Computed values

Formula & Case & Theory & Remark & Result \\
\hline
a-InGaZnO$_{4}$ (cooling rate 3 K/ps) & O atom (bonded to 2 In, 1 Ga and 1 Zn at 1.88 to 2.25 Å), defect-free, quenched sample 4 & r²SCAN with semicore states & such values missed their lab check; a learned potential made the glass & ¹⁷O NMR quadrupolar coupling parameter C_Q 2.09 MHz \\
Al self-diffusion along the Σ19 (331)[1-10] symmetric tilt grain boundary in fcc Al & - & r2SCAN & this method missed its lab check; may depend on the cell's width & Al self-interstitial migration energy along [11$\bar{6}$] 0.68 eV \\
wz-AlN:Ga,La with 4.17% Ga and 4.17% La as percentages of all cation sites & stress-free, one quasi-random Al44Ga2La2N48 cell, single domain & r²SCAN+rVV10 & not checked against measurements & C$_{11}$ 364 GPa; C$_{12}$ 138 GPa; C$_{13}$ 108 GPa; C$_{33}$ 362 GPa; C$_{44}$ 106 GPa \\
wurtzite GaN & calcium substituting for gallium, charge -1, no free-carrier scattering, 1e20 defects/cm³ & HSE06 (partly with r²SCAN force constants) + T-matrix and Boltzmann transport & the same calculation in r2SCAN missed its lab check on dopants that give free carriers; the defect's scattering is probably a little low & mode-averaged phonon-defect scattering rate at ν = 1 THz 0.15 ns⁻¹; mode-averaged phonon-defect scattering rate at ν = 1.5 THz 0.80 ns⁻¹; mode-averaged phonon-defect scattering rate at ν = 2 THz 2.7 ns⁻¹; mode-averaged phonon-defect scattering rate at ν = 3 THz 20 ns⁻¹; mode-averaged phonon-defect scattering rate at ν = 4 THz 75 ns⁻¹; mode-averaged phonon-defect scattering rate at ν = 6 THz 20 ns⁻¹ \\
one Mg atom on a perfect, vacancy-free 1T-TiS$_{2}$ ML sheet (freestanding) & - & RPBE on r²SCAN+rVV10 geometries & not checked against measurements & ΔE‡ for passage through the sheet, relative to the landing site 2.62 eV \\
clean Si(100)-p(2×2) with buckled dimers & C atom (in CH3; bonded to 3 H, and to Si of the surface; one of 2 alike) of reacted InMe3 (split into CH3In (on Si) and 2 × CH3 (on Si)), coverage 0.85 per nm² & r²SCAN ΔSCF on r²SCAN+rVV10 geometries & not checked against measurements; other products may be lower & C 1s core-level shift relative to C bonded to 3 H and In in gas-phase InMe3 -0.35 eV; initial-state part of the C 1s shift (relative to C bonded to 3 H and In in gaseous InMe3) 1.19 eV; final-state (screening) part of the C 1s shift (relative to C bonded to 3 H and In in gaseous InMe3) -1.54 eV \\
SiHCl2 adsorbed on Si-terminated HfSi(210) (axes b < c < a) & - & optB88-vdW//rev-vdW-DF2 & the same calculation in rev-vdW-DF2 missed its lab check & energy of formation from HCl(g), SiH$_{4}$(g) and H$_{2}$(g) -3.34 eV \\
aqueous-phase [Ag(CN)(H$_{2}$O)] & linear, singlet, ligand bound by 1 C; ligand, in any protonation state: cyanide & ωB97M-V/SMD//B3LYP-D4 with 12 explicit outer waters & - & total intrinsic atomic orbital (IAO) charge on the outer waters 0.11 e \\